DFT results

HSE06 predicts that cubic Li₆Bi₂SC₄O₁₆ (space group Fd3̄) (remark: doubtful: it includes the strain energy of another functional's geometry) has a formation energy of -1.57 eV per atom.

r2SCAN gives monoclinic Bi₃RuTi₂O₉ (space group C2/m) a formation energy of -1.80 eV per atom.

PBEsol gives monoclinic In₂Hf₂O₇ (space group C2/m) a formation energy of -2.51 eV per atom.

WC predicts that ScTi2As (space group Cmcm) (remark: doubtful: it includes the strain energy of another functional's geometry) has a formation energy of -0.68 eV per atom.

PBEsol predicts that orthorhombic TiRh₂B₄ (space group Immm) has a formation energy of -0.66 eV per atom.

PET-OMAD-S (machine-learned potential) gives orthorhombic K₃BrI₂ (space group Imm2) a formation energy of -1.56 eV per atom.

PBEsol gives tetragonal Pu₂Pt₂Ga (space group P4/mbm) (remark: not the ground state) a formation energy of -0.80 eV per atom.

PET-OMat-S (machine-learned potential) gives tetragonal Ti₃Ag₂ (space group I4/mmm) a formation energy of -0.02 eV per atom.

PBEsol predicts that Zn6SSeTe4 (space group Cm) has a formation energy of -0.37 eV per atom.

LDA predicts that BaLaTi2N5 (space group P4/mmm) (remark: doubtful: it includes the strain energy of another functional's geometry) has a formation energy of -1.38 eV per atom.

r2SCAN predicts that La2Mn2Al2C (space group C2/m) has a formation energy of -0.29 eV per atom.

PBEsol predicts that tetragonal PSeO (space group I4/mmm) has a formation energy of -0.22 eV per atom.